Within PBE0-D3(BJ)/SMD//B3LYP-D4, the aqueous cleavage of the Si-N bond of SiF3-N(SiH3)2 (a cluster model of silicon nitride) by HCl (3 further explicit waters, etchant at 1 mol/L, its parts already together, associative path) (remark: this method missed its lab check) is found to have a Gibbs energy of the reactant complex relative to the separated reactants (25 °C) of 31.1 kJ/mol, a Gibbs energy of the first transition state relative to the separated reactants (Si-O forms, 25 °C) of 52.5 kJ/mol, a Gibbs energy of the first intermediate relative to the separated reactants (adduct, 25 °C) of 42.8 kJ/mol, a Gibbs energy of the second transition state relative to the separated reactants (H transfer, 25 °C) of 49.5 kJ/mol, a Gibbs energy of the second intermediate relative to the separated reactants (adduct, 25 °C) of 44.8 kJ/mol and a Gibbs energy of the third transition state relative to the separated reactants (H transfer, 25 °C) of 53.5 kJ/mol.

the aqueous oxidation of the Ge-H bond of Ge(GeH3)F2-H (a cluster model of germanium) by peracetic acid (3 further explicit waters, etchant at 1 mol/L, one-step oxidation) was studied in r2SCAN-D4/SMD//B3LYP-D4 (remark: this method missed its lab check), where its Gibbs energy of the reactant complex relative to the separated reactants (25 °C) equals 22.5 kJ/mol, its Gibbs energy of the transition state relative to the separated reactants (2 Ge-O bonds form, H-O forms, Ge-H breaks, O-O breaks and 2 H transfers, 25 °C) equals 66.1 kJ/mol and its Gibbs energy of the product complex relative to the separated reactants (25 °C) equals -364.9 kJ/mol.

the acid hydrolysis of the Si–C bond in Si(OH)2F-CH2SiH3 (a cluster model of SiC or SiCO) by H3O⁺ in aqueous solution (3 further explicit waters, etchant at 1 mol/L, direct path with no adduct) was studied in PBE0-D3(BJ)/SMD//B3LYP-D4 (remark: this method missed its lab check; probably too high, as the hydronium must stay beside the bond), where its Gibbs energy of the reactant complex relative to the separated reactants (25 °C) equals 25.3 kJ/mol, its Gibbs energy of the first transition state relative to the separated reactants (H transfer, 25 °C) equals 162.5 kJ/mol, its Gibbs energy of the intermediate relative to the separated reactants (with the bond whole, 25 °C) equals 156.8 kJ/mol and its Gibbs energy of the product complex relative to the separated reactants (25 °C) equals -31.2 kJ/mol.

Within LC-ωPBE-D3(BJ)/SMD//B3LYP-D4, the aqueous cleavage of the Zn-O bond of Zn(OH)(H2O)2-OIn(OH)2(H2O) (a cluster model of an oxide of In, Ga, Zn or Sn, such as IGZO or ITO) by oxalic acid (3 further explicit waters, etchant at 1 mol/L, a path on which the metal first binds the new group) (remark: this method missed its lab check; includes the metal's uptake of water; the metal may hold too few waters; forms with a further bridge, which can be much lower, were left out) is found to have a Gibbs energy of the reactant complex relative to the separated reactants (25 °C) of -52.6 kJ/mol, a Gibbs energy of the first transition state relative to the separated reactants (Zn-O forms, 25 °C) of -49.5 kJ/mol, a Gibbs energy of the first intermediate relative to the separated reactants (with the bond whole and a new group other than water on the metal, 25 °C) of -68.0 kJ/mol, a Gibbs energy of the second intermediate relative to the separated reactants (with the bond whole and a new group other than water on the metal, 25 °C) of -94.1 kJ/mol and a Gibbs energy of the product complex relative to the separated reactants (25 °C) of -67.9 kJ/mol.

Within PBE0-D3(BJ)/SMD//B3LYP-D4, the aqueous cleavage of the Si-H bond of Si(OSiH3)(SiH3)(OH)-H (a cluster model of silicon with oxygen) by water (3 further explicit waters, in pure water, associative path) (remark: this method missed its lab check) is found to have a Gibbs energy of the reactant complex relative to the separated reactants (25 °C) of 10.5 kJ/mol, a Gibbs energy of the first transition state relative to the separated reactants (Si-O forms and 2 H transfers, 25 °C) of 79.2 kJ/mol, a Gibbs energy of the intermediate relative to the separated reactants (adduct, 25 °C) of 76.2 kJ/mol, a Gibbs energy of the second transition state relative to the separated reactants (Si-H breaks and H transfer, 25 °C) of 80.9 kJ/mol and a Gibbs energy of the product complex relative to the separated reactants (25 °C) of -68.6 kJ/mol.

the aqueous cleavage of the Si-O bond of Si(CH=CH2)(OH)2-OSiH3 (a cluster model of a low-k film or a silane's monolayer) by OH⁻ (3 further explicit waters, etchant at 1 mol/L, associative path) was studied in LC-ωPBE-D3(BJ)/SMD//B3LYP-D4 (remark: this method missed its lab check), where its Gibbs energy of the reactant complex relative to the separated reactants (25 °C) equals -4.6 kJ/mol, its Gibbs energy of the first transition state relative to the separated reactants (Si-O forms, 25 °C) equals 52.0 kJ/mol, its Gibbs energy of the intermediate relative to the separated reactants (adduct, 25 °C) equals 27.4 kJ/mol, its Gibbs energy of the second transition state relative to the separated reactants (Si-O breaks, 25 °C) equals 40.5 kJ/mol and its Gibbs energy of the product complex relative to the separated reactants (25 °C) equals -2.2 kJ/mol.

Within ωB97M-V/SMD//B3LYP-D4, Si-H bond breaking by aqueous HF2⁻ etchant on silicon (SiH(SiH3)2-H cluster model) (2 further explicit waters, etchant at 1 mol/L, associative path) (remark: this method missed its lab check) is found to have a Gibbs energy of the reactant complex relative to the separated reactants (25 °C) of 29.2 kJ/mol, a Gibbs energy of the first transition state relative to the separated reactants (Si-F forms, 25 °C) of 70.9 kJ/mol, a Gibbs energy of the intermediate relative to the separated reactants (adduct, 25 °C) of 63.1 kJ/mol, a Gibbs energy of the second transition state relative to the separated reactants (Si-H breaks and H transfer, 25 °C) of 76.7 kJ/mol and a Gibbs energy of the product complex relative to the separated reactants (25 °C) of -50.5 kJ/mol.

Within ωB97M-V/C-PCM//B3LYP-D4, the aqueous cleavage of the In-O bond of [In(OH)3-OSi(OH)3]⁻ (a cluster model of a silicate of In) by HF with H3O⁺ (3 further explicit waters, etchant at 1 mol/L, its parts already together, a path on which the metal first binds the new group) (remark: this method missed its lab check; includes the metal's uptake of water; the metal may hold too few waters; forms with a further bridge, which can be much lower, were left out) is found to have a Gibbs energy of the reactant complex relative to the separated reactants (25 °C) of -97.7 kJ/mol, a Gibbs energy of the first transition state relative to the separated reactants (In-F forms, 25 °C) of -86.3 kJ/mol, a Gibbs energy of the first intermediate relative to the separated reactants (with the bond whole and a new group other than water on the metal, 25 °C) of -135.9 kJ/mol, a Gibbs energy of the second transition state relative to the separated reactants (2 H transfers, 25 °C) of -110.8 kJ/mol, a Gibbs energy of the second intermediate relative to the separated reactants (with the bond whole and a new group other than water on the metal, 25 °C) of -115.0 kJ/mol and a Gibbs energy of the third transition state relative to the separated reactants (In-O breaks, 25 °C) of -94.8 kJ/mol.

Within ωB97M-V/C-PCM//B3LYP-D4, the aqueous cleavage of the Y-O bond of Y(OH)2(H2O)-OSi(OH)3 (a cluster model of a silicate of Y) by acid hydrolysis with H3O⁺ (3 further explicit waters, etchant at 1 mol/L, hydrolysis) (remark: this method missed its lab check; includes the metal's uptake of water; the metal may hold too few waters; forms with a further bridge, which can be much lower, were left out) is found to have a Gibbs energy of the reactant complex relative to the separated reactants (25 °C) of -134.0 kJ/mol, a Gibbs energy of the transition state relative to the separated reactants (Y-O breaks, 25 °C) of -88.4 kJ/mol and a Gibbs energy of the product complex relative to the separated reactants (25 °C) of -89.4 kJ/mol.

Within ωB97M-V/SMD//B3LYP-D4, the aqueous cleavage of the Si-O bond of Si(OSiH3)2(CH3)-OSiH3 (a cluster model of a low-k organosilicate) by water (helped by F⁻) (3 further explicit waters, etchant at 1 mol/L, associative path) (remark: this method missed its lab check) is found to have a Gibbs energy of the reactant complex relative to the separated reactants (25 °C) of 28.5 kJ/mol, a Gibbs energy of the first transition state relative to the separated reactants (Si-O forms, 25 °C) of 69.7 kJ/mol, a Gibbs energy of the intermediate relative to the separated reactants (adduct, 25 °C) of 65.1 kJ/mol, a Gibbs energy of the second transition state relative to the separated reactants (Si-O breaks and H transfer, 25 °C) of 103.4 kJ/mol and a Gibbs energy of the product complex relative to the separated reactants (25 °C) of 21.1 kJ/mol.

Within LC-ωPBE-D3(BJ)/SMD//B3LYP-D4, B–F bond cleavage in [B(OH)F2–F]⁻ via acid hydrolysis with aqueous H3O⁺ (3 further explicit waters, etchant at 1 mol/L, dissociative path) (remark: this method missed its lab check) is found to have a Gibbs energy of the reactant complex relative to the separated reactants (25 °C) of 16.9 kJ/mol, a Gibbs energy of the first transition state relative to the separated reactants (B-F breaks and H transfer, 25 °C) of 82.6 kJ/mol, a Gibbs energy of the intermediate relative to the separated reactants (with the bond broken and nothing in its place, 25 °C) of 79.9 kJ/mol and a Gibbs energy of the product complex relative to the separated reactants (25 °C) of 35.6 kJ/mol.

Within r2SCAN-D4/SMD//B3LYP-D4, water attack on cluster-modeled SiO2 (Si(OSiH3)2(OCH3)-OSiH3) with Si-O bond rupture in aqueous solution (3 further explicit waters, in pure water, associative path) (remark: this method missed its lab check) is found to have a Gibbs energy of the reactant complex relative to the separated reactants (25 °C) of 16.9 kJ/mol, a Gibbs energy of the first transition state relative to the separated reactants (Si-O forms, 25 °C) of 58.5 kJ/mol, a Gibbs energy of the first intermediate relative to the separated reactants (adduct, 25 °C) of 53.8 kJ/mol, a Gibbs energy of the second intermediate relative to the separated reactants (adduct, 25 °C) of 72.7 kJ/mol, a Gibbs energy of the third intermediate relative to the separated reactants (adduct, 25 °C) of 70.0 kJ/mol and a Gibbs energy of the fourth intermediate relative to the separated reactants (adduct, 25 °C) of 69.4 kJ/mol.

Within PBE0-D3(BJ)/SMD//B3LYP-D4, the aqueous cleavage of the Si-F bond of Si(OSiH3)3-F (a cluster model of fluorinated SiO2) by H3PO4 (3 further explicit waters, etchant at 1 mol/L, associative path) (remark: this method missed its lab check) is found to have a Gibbs energy of the reactant complex relative to the separated reactants (25 °C) of 29.2 kJ/mol, a Gibbs energy of the intermediate relative to the separated reactants (adduct, 25 °C) of 46.8 kJ/mol, a Gibbs energy of the second transition state relative to the separated reactants (Si-F breaks and H transfer, 25 °C) of 71.3 kJ/mol and a Gibbs energy of the product complex relative to the separated reactants (25 °C) of 32.3 kJ/mol.

the aqueous cleavage of the B-O bond of [BF3-OH]⁻ by HF with H3O⁺ (3 further explicit waters, etchant at 1 mol/L, its parts already together, direct path with no adduct) was studied in ωB97M-V/SMD//B3LYP-D4 (remark: this method missed its lab check), where its Gibbs energy of the reactant complex relative to the separated reactants (25 °C) equals 2.0 kJ/mol, its Gibbs energy of the transition state relative to the separated reactants (B-F forms, B-O breaks and H transfer, 25 °C) equals 75.2 kJ/mol and its Gibbs energy of the product complex relative to the separated reactants (25 °C) equals -25.7 kJ/mol.

Within ωB97M-V/SMD//B3LYP-D4, the aqueous cleavage of the Si-H bond of SiH-H on an edge of a ten-atom cage cut from silicon and capped with H, as on a (100) face (a cluster model of silicon) by HF2⁻ (3 further explicit waters, etchant at 1 mol/L, associative path) (remark: this method missed its lab check) is found to have a Gibbs energy of the reactant complex relative to the separated reactants (25 °C) of 30.1 kJ/mol, a Gibbs energy of the intermediate relative to the separated reactants (adduct, 25 °C) of 53.8 kJ/mol, a Gibbs energy of the second transition state relative to the separated reactants (Si-H breaks and H transfer, 25 °C) of 81.4 kJ/mol and a Gibbs energy of the product complex relative to the separated reactants (25 °C) of -49.2 kJ/mol.

Within r2SCAN-D4/SMD//B3LYP-D4, the aqueous cleavage of the Hf-O bond of Hf(OH)3-OSi(OH)3 (a cluster model of a silicate of Hf) by acid hydrolysis with H3O⁺ (3 further explicit waters, etchant at 1 mol/L, hydrolysis) (remark: this method missed its lab check; includes the metal's uptake of water; the metal may hold too few waters; forms with a further bridge, which can be much lower, were left out) is found to have a Gibbs energy of the reactant complex relative to the separated reactants (25 °C) of -60.7 kJ/mol, a Gibbs energy of the transition state relative to the separated reactants (Hf-O breaks, 25 °C) of -1.4 kJ/mol and a Gibbs energy of the product complex relative to the separated reactants (25 °C) of -39.5 kJ/mol.

the breaking of the Si-N bond by H2PO4⁻(aq) in SiN_x modeled as the cluster Si(NH2)3-NHSiH3 (3 further explicit waters, etchant at 1 mol/L, associative path) was studied in PBE0-D3(BJ)/SMD//B3LYP-D4 (remark: this method missed its lab check), where its Gibbs energy of the reactant complex relative to the separated reactants (25 °C) equals -0.2 kJ/mol, its Gibbs energy of the first transition state relative to the separated reactants (Si-O forms, 25 °C) equals 28.6 kJ/mol, its Gibbs energy of the first intermediate relative to the separated reactants (adduct, 25 °C) equals -21.9 kJ/mol, its Gibbs energy of the second transition state relative to the separated reactants (H transfer, 25 °C) equals -15.7 kJ/mol, its Gibbs energy of the second intermediate relative to the separated reactants (adduct, 25 °C) equals -15.1 kJ/mol and its Gibbs energy of the third transition state relative to the separated reactants (Si-N breaks, 25 °C) equals 3.2 kJ/mol.

Within ωB97M-V/SMD//B3LYP-D4, H3O⁺-assisted cleavage of the Ge–N bond in Ge(OH)3-NHGe(OH)3 (a model cluster for the oxidized germanium nitride surface) by HF in water (3 further explicit waters, etchant at 1 mol/L, its parts already together, associative path) (remark: this method missed its lab check) is found to have a Gibbs energy of the reactant complex relative to the separated reactants (25 °C) of 10.2 kJ/mol, a Gibbs energy of the first transition state relative to the separated reactants (Ge-F forms, 25 °C) of 12.6 kJ/mol, a Gibbs energy of the intermediate relative to the separated reactants (adduct, 25 °C) of -32.3 kJ/mol, a Gibbs energy of the second transition state relative to the separated reactants (Ge-N breaks, 25 °C) of 0.9 kJ/mol and a Gibbs energy of the product complex relative to the separated reactants (25 °C) of -45.2 kJ/mol.

Within ωB97M-V/SMD//B3LYP-D4, the aqueous cleavage of the Si-O bond of Si(CH3)(OH)2-OSiH3 (a cluster model of a low-k organosilicate) by two HF (3 further explicit waters, etchant at 1 mol/L, its parts already together, associative path) (remark: this method missed its lab check) is found to have a Gibbs energy of the reactant complex relative to the separated reactants (25 °C) of 27.9 kJ/mol, a Gibbs energy of the first transition state relative to the separated reactants (Si-F forms, 25 °C) of 68.1 kJ/mol, a Gibbs energy of the first intermediate relative to the separated reactants (adduct, 25 °C) of 54.4 kJ/mol, a Gibbs energy of the second transition state relative to the separated reactants (3 H transfers, 25 °C) of 62.1 kJ/mol, a Gibbs energy of the second intermediate relative to the separated reactants (adduct, 25 °C) of 46.0 kJ/mol and a Gibbs energy of the product complex relative to the separated reactants (25 °C) of 12.3 kJ/mol.

the aqueous cleavage of the Si-Si bond of Si(SiH3)(PH2)(OH)-SiH3 (a cluster model of silicon with phosphorus) by F⁻ (3 further explicit waters, etchant at 1 mol/L, associative path) was studied in r2SCAN-D4/SMD//B3LYP-D4 (remark: this method missed its lab check), where its Gibbs energy of the reactant complex relative to the separated reactants (25 °C) equals 18.0 kJ/mol, its Gibbs energy of the first transition state relative to the separated reactants (Si-F forms, 25 °C) equals 37.1 kJ/mol, its Gibbs energy of the first intermediate relative to the separated reactants (adduct, 25 °C) equals 28.5 kJ/mol, its Gibbs energy of the second transition state relative to the separated reactants (Si-Si breaks, 25 °C) equals 69.9 kJ/mol, its Gibbs energy of the second intermediate relative to the separated reactants (with the bond broken and a new group on the center, 25 °C) equals 45.7 kJ/mol and its Gibbs energy of the third transition state relative to the separated reactants (H transfer, 25 °C) equals 43.3 kJ/mol.

the aqueous cleavage of the In-O bond of In(OH)2(H2O)-OZn(OH)(H2O)2 (a cluster model of an oxide of In, Ga, Zn or Sn, such as IGZO or ITO) by HF with H3O⁺ (3 further explicit waters, etchant at 1 mol/L, its parts already together, a path on which the metal first binds the new group) was studied in LC-ωPBE-D3(BJ)/SMD//B3LYP-D4 (remark: this method missed its lab check; includes the metal's uptake of water; the metal may hold too few waters; forms with a further bridge, which can be much lower, were left out), where its Gibbs energy of the reactant complex relative to the separated reactants (25 °C) equals -98.3 kJ/mol, its Gibbs energy of the first transition state relative to the separated reactants (In-F forms, 25 °C) equals -69.7 kJ/mol, its Gibbs energy of the first intermediate relative to the separated reactants (with the bond whole and a new group other than water on the metal, 25 °C) equals -103.0 kJ/mol, its Gibbs energy of the second transition state relative to the separated reactants (2 H transfers, 25 °C) equals -62.3 kJ/mol, its Gibbs energy of the second intermediate relative to the separated reactants (with the bond whole and a new group other than water on the metal, 25 °C) equals -60.2 kJ/mol and its Gibbs energy of the product complex relative to the separated reactants (25 °C) equals -82.9 kJ/mol.

Within PBE0-D3(BJ)/SMD//B3LYP-D4, the Si-O bond-breaking step in wet etching of low-k SiCOH (modeled by the Si(OSiH3)2(CH3)-OSiH3 cluster) by aqueous HF2⁻ (3 further explicit waters, etchant at 1 mol/L, associative path) (remark: this method missed its lab check) is found to have a Gibbs energy of the reactant complex relative to the separated reactants (25 °C) of 31.7 kJ/mol, a Gibbs energy of the first transition state relative to the separated reactants (Si-F forms, 25 °C) of 72.1 kJ/mol, a Gibbs energy of the intermediate relative to the separated reactants (adduct, 25 °C) of 62.2 kJ/mol, a Gibbs energy of the second transition state relative to the separated reactants (Si-O breaks and H transfer, 25 °C) of 71.2 kJ/mol and a Gibbs energy of the product complex relative to the separated reactants (25 °C) of 38.7 kJ/mol.

V-O bond breaking by OH⁻(aq) in V2O5 modeled as a VO(OH)2-OVO(OH)2 cluster (3 further explicit waters, etchant at 1 mol/L, hydrolysis) was studied in ωB97M-V/C-PCM//B3LYP-D4 (remark: this method missed its lab check; includes the metal's uptake of water; the metal may hold too few waters; forms with a further bridge, which can be much lower, were left out), where its Gibbs energy of the reactant complex relative to the separated reactants (25 °C) equals -67.9 kJ/mol, its Gibbs energy of the transition state relative to the separated reactants (V-O breaks, 25 °C) equals -32.3 kJ/mol and its Gibbs energy of the product complex relative to the separated reactants (25 °C) equals -33.1 kJ/mol.

the bond-breaking attack of aqueous OH⁻ on the Si–Cl bond of a Si(OSiH3)2(OH)-Cl cluster modeling a residual Cl impurity in SiO2 (3 further explicit waters, etchant at 1 mol/L, direct path with no adduct) was studied in r2SCAN-D4/SMD//B3LYP-D4 (remark: this method missed its lab check), where its Gibbs energy of the reactant complex relative to the separated reactants (25 °C) equals -32.5 kJ/mol, its Gibbs energy of the transition state relative to the separated reactants (Si-O forms, Si-Cl breaks and 3 H transfers, 25 °C) equals 15.2 kJ/mol and its Gibbs energy of the product complex relative to the separated reactants (25 °C) equals -117.9 kJ/mol.